Computed values

[Stillinger-Weber (force field)] HgTe₂Zn in R3m, #160: volume = 31 Å³ per atom
[LDA] Cs₂FGaH₅Li in Cm, #8: volume = 15 Å³ per atom